- VO2 (vanadium dioxide) (C2, #5): HSE06 computed Eg (direct) 2.23 eV, density ρ 4.03 g/cm^3, energy above the lowest-energy combination of other phases -35 meV/atom [experimental value: VO2 (P21/c): density = 4.65 g/cm³]
- Ba4FeNbO8 (P21/c, #14): HSE06 computed Eg (direct) 4.24 eV, density ρ 5.82 g/cm^3, energy above the lowest-energy combination of other phases -20 meV/atom
- BaAlO(BO3) (P-6, #174): HSE06 computed Eg (direct) 6.31 eV
- Cu6I5Br (P3m1): HSE06 computed Eg (direct) 2.56 eV, computed band gap with SOC 2.25 eV
- Li5Fe3Ti2O10 (P1, #1): HSE06 computed Eg (direct) 1.47 eV
- NaSrP (P-62m): HSE06 computed Eg (direct) 2.00 eV
- Bi2O5 (C2/c, #15): HSE06 computed Eg (direct) 0.44 eV
- Ca2MnF6 (P-3m1, #164): r2SCAN+U computed Eg (direct) 5.30 eV